Computed values

We ran DFT-PBEsol on orthorhombic AgNbSe3 in Cmcm and found that its calculated band gap is 0.00 eV. We ran DFT-PBEsol on orthorhombic W2Co3Al in Cmmm (biaxially strained by -1.2% in the (001) plane) and found that its calculated band gap is 0.00 eV. When Zn2SSe in R3m (-1% biaxial strain in the (0001) plane) is calculated with DFT (r2SCAN), the calculated band gap is 2.05 eV. We ran DD-PBE0 on orthorhombic K2PtSe2 in Immm (under +2.25% shear between [100] and [010]) and found that its calculated band gap is 2.20 eV. We ran TPSSh on CsCdAs in P4/nmm and found that its calculated band gap is 0.82 eV. We ran hybrid DFT (HSE06) on NaAlSiO4 in I-4 and found that its calculated band gap is 6.71 eV. We ran hybrid DFT (HSE06) on rhombohedral Sr3CuAg2As3 in R32 (at 2 GPa) and found that its calculated band gap is 0.00 eV. When tetragonal ordered Hg0.5Zn0.5Te in I-42d is calculated with HISS, the calculated band gap is 1.36 eV. When monoclinic N3SO2F in Cc is calculated with r2SCAN+D4, the calculated band gap is 4.94 eV. When monoclinic CdSnPAs in Cc is calculated with DFT (r2SCAN), the calculated band gap is 0.35 eV. When orthorhombic MgAg2SiSe4 in Pmn21 is calculated with hybrid DFT (HSE06), the calculated band gap is 1.93 eV. When orthorhombic ordered Ge0.25Sn0.75O2 in Pmmm is calculated with hybrid DFT (HSE06), the calculated band gap is 2.65 eV. We ran rSCAN on AuRhS2 in R-3m and found that its calculated band gap is 0.90 eV. We ran HSE12 on monoclinic ZrW2S5Se in Cm and found that its calculated band gap is 0.00 eV. We ran DFT-PBEsol on orthorhombic Hf2MgN in Cmcm (with the lattice vectors of Hf2ZnN) and found that its calculated band gap is 0.00 eV. We ran hybrid DFT (HSE06) on trigonal ordered Cd0.2Zn0.8Te in P3m1 (biaxially strained by +1% in the (0001) plane) and found that its calculated band gap is 1.85 eV.